crystal	space group	system	theory	strong optical absorption onset E_onset at 10 μm⁻¹ [eV]	reflectance R at λ = 589 nm [%]	RI at 589 nm	imaginary part of the refractive index at 589 nm	RI at 193 nm	imaginary part of the refractive index at 193 nm
trigonal BaRuSbO₆	P312	-	DFT-r2SCAN	2.498	19.37	2.571	0.048	2.063	1.182
tetragonal RbKCdO₂	I4mm	+3% (001) biaxial strain	DFT-r2SCAN	3.221	10.81	1.980	0.002	1.359	0.557
trigonal AlAsSiS	P3m1	-1% (0001) biaxial strain	r2SCAN+D3(BJ)	2.947	26.55	3.126	0.000	2.531	2.200
rhombohedral CaBi₂ZrO₆	R3	-	QSGW	5.256	13.74	2.178	0.000	2.834	0.709
Zr2HfS2Se4	P3m1	-0.75% biaxial strain in the (0001) plane	r2SCAN+rVV10	1.609	43.11	3.831	1.897	1.917	2.141
filled β-cristobalite-type CsTaN2	Fd-3m	-	DFT-HSE06	3.269	17.25	2.421	0.000	1.726	0.564
CuNbO3	R-3	-	DFT-r2SCAN	1.411	42.93	3.439	2.097	1.970	1.393
cubic Tl₂RbAsF₆	Fm3̄m	in the unit cell of Cs₂RbAsF₆	DFT-r2SCAN	5.577	7.968	1.787	0.000	1.777	1.125